At the PBEsol level, a (010) slab of Sc₂SiSe (Cmcm) (t_film = 10.4 Å) shows a mean density of states in a window of roughly ±0.2 eV centred on E_F of 0.461 states/eV per atom.

At the LDA level, NbW₃Se₆Te₂ (P3m1) shows a mean density of states in a window of roughly ±0.4 eV centred on E_F of 0.260 states/eV per atom.

At the PET-OMat-S (machine-learned potential) level, the (100) surface of CaPt3P (I4mm) (6.0 Å film) shows an E_surf of 1.10 J/m^2.

At the M06-SX level, S substituting for O in CuAl2O4 (Fd-3m) (1 in 16) (remark: doubtful) shows a net μ_spin per cell of 2 μ_B and a largest single-site spin moment (m_max) of 0.867 μ_B.

At the r2SCAN+D3(BJ)-ATM level, Sr₂TiRuO₆ (Fm-3m) shows a ΔH_f of -2.81 eV/atom.

At the PBEsol level, B2CS (I-42d) shows a frequency of the lowest Γ-point optical mode (negative values denote imaginary frequencies) of 387.5 cm^-1.

According to HSE06+D3(BJ), substitutional S on the O site in AgNCO (P2₁/m) (site fraction 1/8) (remark: doubtful: it includes the strain energy of another functional's geometry) has a substitutional energy of 0.68 eV.

At the LDA level, BaNbP₂O₈ (P-3m1) shows a mean density of states in a window of roughly ±0.4 eV centred on E_F of 0.368 states/eV per atom.

According to LDA, a (110) slab of Si₂CGe (Fmm2) (t_film = 9.7 Å) has an ionisation energy of 5.00 eV.

According to PBEsol, Mg₄IrRh₃ (R-3m) has a bulk modulus B_0 of 135 GPa.

According to r2SCAN, a (010) slab of SrMg₂O₃ (Immm) (t_film = 6.2 Å) has a calculated E_g^dir of 2.620 eV.

At the HSE06 level, a slab cut parallel to the (101) plane of Y₅RuAg₄ (~10 Å thick, indexed on the ordered crystal's axes, outermost Ag replaced by Zn) shows a mean density of states in a window of roughly ±0.2 eV centred on E_F of 0.560 states/eV per atom.

At the PBEsol level, BaTiSe₃ (P3m1) shows a ΔH_f of -1.23 eV/atom.

At the B1WC level, GaAlCl₄ (P2₁/c) shows a calculated widest band gap in the vicinity of the Fermi level of 5.285 eV and a calculated E_LUMO − E_HOMO of 5.285 eV.

At the HSE06 level, a substitutional Si atom in Mo (Im-3m) (site fraction 1/32) shows a mean density of states in a window of roughly ±0.4 eV centred on E_F of 0.441 states/eV per atom.

At the r2SCAN level, the (10-10) surface of Mg2Ni3As (P63/mmc) (4.3 Å film) shows a mean density of states in a window of roughly ±0.2 eV centred on E_F of 0.753 states/eV per atom.

According to r2SCAN, Ti₂Nb₃Ru₅ (C2/m) has a min. internuclear distance of 2.597 Å.

At the r2SCAN+D3(BJ) level, Ti₆Sn₂O (Fm-3m) shows a mean density of states in a window of roughly ±0.2 eV centred on E_F of 1.206 states/eV per atom.

According to r2SCAN, a (010) slab of Ti₂Ta₂Zn (Fmmm) (t_film = 4.3 Å) has a mean nearest-neighbor separation of 2.662 Å, a distance between the top and bottom atomic planes of the slab of 2.094 Å and a min. internuclear distance of 2.478 Å.

At the WC level, TaNbNi2Si2 (Pmn21) shows a mean density of states in a window of roughly ±0.4 eV centred on E_F of 0.592 states/eV per atom.

At the optB88-vdW level, a neutral In-on-Al antisite in InGa₂AlSb₄ (I-42m) (32-atom cell, μ_i = μ_i(pure element)) (remark: doubtful: it includes the strain energy of another functional's geometry) shows a formation enthalpy of 0.52 eV.

According to r2SCAN+rVV10, substitutional Cd on the Ag site in Cs₃K₂AgSb₂ (R-3m) (site fraction 1/4) (remark: doubtful) has a net μ_spin per cell of 0.251 μ_B and a largest single-site spin moment (m_max) of 0.027 μ_B.

At the PBEsol level, a neutral Na-on-As antisite (next to 4 Li and 2 Na) in Cs2NaLi3As2 (Pm) (32-atom cell) (remark: doubtful) shows a net μ_spin per cell of 0.249 μ_B and a largest single-site spin moment (m_max) of 0.021 μ_B.

According to PBEsol, In₂Ga₃As₃Sb₂ (Imm2) (remark: without LO-TO splitting) has a highest-frequency Γ mode without LO–TO splitting of 249 cm^-1.